Simulation summary

* GaP (gallium monophosphide), platinum-for-gallium substitution, charge +1, spin 1, about Cs symmetry, nucleus: P with 4 Ga at 2.36 Å, 5.95 Å from the atom with the most spin, mean of 2 alike: DD-PBE0 on HSE06 geometries (remark: the ground state is unsure; the isotropic part lacks core polarization) isotropic ³¹P hyperfine coupling constant 22.9 MHz, axial hyperfine parameter b of phosphorus-31 (with A∥ = a + 2b) 5.08 MHz